Simulation summary

r²SCAN run on Ba2SrLu4O9 [No. 155], at 15 GPa finished: lattice constant a = 5.785 Å, lattice parameter c = 23.94 Å, mass density = 8.662 g/cc, average nearest-neighbor distance ⟨dNN⟩ = 2.188 Å, minimum distance from Ba to its nearest neighbors = 2.630 Å, longest Ba–neighbour distance in the first coordination sphere = 2.735 Å
PET-OMAD-S (machine-learned potential) run on Hg4Mg3Se2Te5 [No. 160] finished: softest optical mode frequency at q = 0 (negative if unstable) = 10.57 cm⁻¹
PBEsol+DMFT run on Cu4As6N12O [No. 217] finished: largest screened d-shell local moment in the paramagnetic phase = 0.920 μ_B, maximum short-time (τ = 0) d-shell moment = 0.972 μ_B
PBEsol+D3(BJ) run on CaCu2Se2 [No. 164] finished: electron band mass = 0.12 mₑ
HSE run on Sc4Pd3 [No. 166] finished: density of states within about 0.2 eV of the Fermi energy = 0.540 states/eV per atom, shear modulus (VRH average) = 37.07 GPa, modulus of elasticity (Hill average) = 98.45 GPa, second-order elastic constant C11 = 142.6 GPa, second-order elastic constant C12 = 74.30 GPa, second-order elastic constant C13 = 73.98 GPa
r²SCAN run on Ag2InAsS4 [No. 5] (remark: doubtful: the cells may differ in a second way, such as a distortion that only some of them made, so their differences needn't come from the stated change) finished: computed band gap = 1.34 eV
vdW-DF2 run on Cs3Au2I [P4/mmm] finished: electron band mass = 0.40 mₑ
PBEsol+SOC run on Ce2Rh3Al [No. 166] finished: computed band gap = 0.00 eV